According to MS-B86bl, Sr4SO3 (P-43m) (remark: doubtful) has a hole effective mass (harmonic mean over directions) of 3.220 m0.